LaTi2AlC [P4/mmm]
functional: r²SCAN
frequency of the lowest Γ-point optical mode (negative values denote imaginary frequencies): -179.6 cm^-1

orthorhombic B2 Mn2 Rh1 [Cmmm], [010]–[001] shear strain: +1.5%
functional: r²SCAN
average nearest-neighbor distance ⟨d_NN⟩: 2.054 Å
shortest center-to-vertex distance in the Rh coordination polyhedron: 2.253 Å
longest Rh–X distance (X = first-shell neighbor): 2.253 Å